First-principles data

Be$_{12}$W in I4/mmm, tetragonal was studied in DFT (r2SCAN), where its real part ε$_{1}$ of the complex permittivity for 633 nm light equals -6.2 and its imaginary part of the relative permittivity at 633 nm equals 15.
ordered Zr$_{0.5}$Ti$_{0.5}$Co in P4/mmm, tetragonal was studied in DFT (r2SCAN), where its real part ε$_{1}$ of the complex permittivity for 633 nm light equals 9.8 and its imaginary part of the relative permittivity at 633 nm equals 20.